formula; symmetry; method; remark; energy of mixing from HgZn2SSe2 and HgZn2STe2 in the P3m1 structure [meV/atom]
Hg2Zn4S2TeSe3; Cm; DFT (r2SCAN); doubtful: it includes the strain energy of another functional's geometry; 1.043